We ran r2SCAN on Ba3SSe2 (space group Immm) and found that its cell volume per atom is 35.5 A^3/atom.
We ran v2-sregTM on CdSn3O4 (space group Amm2) (+2% biaxial strain in the (001) plane) and found that its DOS within ~0.2 eV of E_F is 0.040 states/eV per atom.